Task: estimate the HSE06 hybrid DFT result for the tetragonal (P42/nmc) phase of Hf0.5Zr0.5O2 doped with Ca on 6.25% of cation sites, with 3.12% of the O sites vacant for charge compensation (cell and ions relaxed to zero stress, single Hf15Zr15Ca2O62 SQS cell) (remark: not checked against measurements; the tetragonal cell is distorted, and is tetragonal only on average).
Answer: mean optical permittivity 4.46

Q: What does DFT-LDA give for orthorhombic Pca2_1 Hf0.5Zr0.5O2 with La and Gd on 3.12% and 3.12% of the cation sites and compensating V_O on 1.56% of the O sites (cell and ions relaxed to zero stress, single Hf15Zr15LaGdO63 SQS cell) (remark: not checked against measurements)?
A: The mean optical permittivity is 5.29.

Task: estimate the DFT (PBEsol) result for tetragonal (P42/nmc) Hf0.5Zr0.5O2 with Si on 6.25% of the cation sites (clamped to the polar phase's (111) plane at -3% biaxial strain, in its own lowest orientation, one quasi-random Hf15Zr15Si2O64 cell) (remark: not checked against measurements; the tetragonal cell is distorted, and is tetragonal only on average).
Answer: mean optical permittivity 5.14

Q: What does r2SCAN meta-GGA give for polar orthorhombic (Pca21) HfO2 with Sc on 3.12% of the cation sites and F on 1.56% of the anion sites (cell and ions relaxed to zero stress, single Hf31ScO63F SQS cell) (remark: not checked against measurements)?
A: The mean optical permittivity is 4.67.

Task: estimate the HSE06 hybrid DFT result for FE-phase ZrO2 (Pca21) with [La] = 6.25% of cation sites, compensating [V_O] = 1.56% of O sites and the dopants filling consecutive cation c-planes one by one (Zr30La2O63 periodic cell, no epitaxial constraint, relaxed lattice) (remark: not checked against measurements).
Answer: mean optical permittivity 4.64

Task: estimate the r2SCAN meta-GGA result for Hf0.5Zr0.5O2 in the polar orthorhombic (Pca2₁) phase with anion-site N (9.38%) and compensating vacancies on 4.69% of the O sites (cell and ions relaxed to zero stress, single Hf16Zr16O55N6 SQS cell) (remark: not checked against measurements; a more distorted form of the stress-free polar phase is lower).
Answer: mean optical permittivity 5.14

Q: What does r2SCAN meta-GGA give for HfO2:Gd (Pca2₁, 6.25% cation-site substitution, 1.56% of O sites vacant for charge balance) (cell and ions relaxed to zero stress, single Hf30Gd2O63 SQS cell) (remark: not checked against measurements)?
A: The mean optical permittivity is 4.66.

Q: What does HSE06 hybrid DFT give for Si-doped m-Hf0.5Zr0.5O2 (P21/c), 9.38 cat% Si (cell and ions relaxed to zero stress, single Zr15Hf14Si3O64 SQS cell) (remark: not checked against measurements; the monoclinic phase is strongly distorted)?
A: The mean optical permittivity is 4.29.

Task: estimate the r2SCAN+rVV10 result for tetragonal ZrO2:Ca,W (P42/nmc, 6.25% Ca and 6.25% W relative to all cations) (cell and ions relaxed to zero stress, single Zr28Ca2W2O64 SQS cell) (remark: not checked against measurements).
Answer: mean optical permittivity 5.06

Task: estimate the HSE06 hybrid DFT result for Gd,Ce-codoped t-Hf0.5Zr0.5O2 (P42/nmc) with 6.25% Gd and 3.12% Ce on the cation sublattice and 1.56% of O sites vacant for charge compensation (cell and ions relaxed to zero stress, single Zr15Hf14Gd2CeO63 SQS cell) (remark: not checked against measurements).
Answer: mean optical permittivity 4.59

Task: estimate the DFT-LDA result for polar orthorhombic (Pca21) Hf0.5Zr0.5O2 with N on 1.56% of the anion sites and F on 1.56% of the anion sites (stress-free, one quasi-random Hf16Zr16O62NF cell) (remark: not checked against measurements).
Answer: mean optical permittivity 5.35

Q: What does DFT (PBEsol) give for the tetragonal (P42/nmc) phase of Hf0.5Zr0.5O2 doped with Sr on 3.12% of cation sites, with 1.56% of the O sites vacant for charge compensation (Zr16Hf15SrO63 SQS supercell, one configuration, matched to the polar phase's (001) plane at -3% biaxial strain, own lowest-energy orientation) (remark: not checked against measurements)?
A: The mean optical permittivity is 5.32.